## thermally driven atomic layer deposition of TiSi$_2$ on TiSi$_2$(111) (C54 phase, Si termination) with the TiBr$_4$ half-cycle followed by the Si$_2$H$_6$ half-cycle, doses: 10 Pa for 2 s then 100 Pa for 10 s, with 5 s purges
a mean-field microkinetic model on RPBE//rev-vdW-DF2 (worse than guessing on published processes) results
remark: this model missed its lab check; some by-products' volatility is assumed; saturation is unsure, as dense layers rebuild the surface; no growth of TiSi2; that may be false, as this functional puts deposition too far uphill
net per-cycle Si growth at 100 °C: 0.00 atoms/nm²
net per-cycle Ti growth at 100 °C: 0.00 atoms/nm²
net per-cycle Si growth at 200 °C: 0.00 atoms/nm²
net per-cycle Ti growth at 200 °C: 0.00 atoms/nm²
net per-cycle Si growth at 300 °C: 0.00 atoms/nm²
net per-cycle Ti growth at 300 °C: 0.00 atoms/nm²